First-principles data

α-cristobalite SiO2(101) with 4.9 single silanols per nm², In atom (bonded to 3 Cl, and to O of the surface) of intact adsorbed InCl3, coverage 0.61 per nm² | r²SCAN+rVV10 | shortest bond length In-Cl: 2.31 Å | longest bond length In-Cl: 2.35 Å | bond length In-O (to the surface): 2.21 Å | height above the adsorbate-free surface's top heavy atom: 2.0 Å